[r²SCAN+D3(BJ)] PtSeTe (space group P3m1), +2% uniaxial strain along [1-100]: average strain perpendicular to the loading direction = -0.775 %
[GGA-PBEsol] SnBi₂Te₄, nanosheet: average in-plane Young's modulus Y2D = 72.00 N/m
[GGA-PBEsol] neodymium manganite (space group Pm-3m) (remark: not the ground state): DOS within ~0.2 eV of EF = 1.656 states/eV per atom, spin polarisation in the vicinity of the Fermi level = 85.64 %, largest local magnetic moment (spin contribution) = 3.076 μ_B [expt.: NdMnO3 (orthorhombic perovskite, Pnma): ordered moment 4.1 μB (for Mn, 2 K, A-type antiferromagnetic Mn order, neutron powder diffraction)]
[GGA-PBEsol] MgLaLuS₄ (space group I4mm): hole effective mass (harmonic mean over directions) = 0.734 m0
[GGA-PBEsol] La2ScAlO6 (space group R-3), +0.5% uniaxial strain along [1-100]: average strain perpendicular to the loading direction = -0.154 %
[GGA-PBE] GaAl3O6 (space group R-3), +1% uniaxial strain along [11-20] (remark: doubtful): hole effective mass (harmonic mean over directions) = 1.937 m0
[GGA-PBEsol] SrAl₂ZrO₆ (space group R32), at 12 GPa: a = 5.176 Å, unit cell dimension c = 12.45 Å, crystal density = 5.673 g/cm³, nearest-neighbor distance averaged over all atoms = 1.923 Å
[rSCAN] Sn₄SiGe₃ (space group P3m1) (remark: doubtful): DOS within ~0.2 eV of EF = 0.017 states/eV per atom